According to BEEF-vdW, the (010) Pb₅CdS₆ surface in C2/m (6.2 Å film) (remark: doubtful: it includes the strain energy of another functional's geometry) has a surface energy of 0.57 J/m2.
At the DFT (PBEsol) level, the (001) CuSnBiSe₃ surface in P2₁/m (8.8 Å film) shows an electron affinity of 3.92 eV.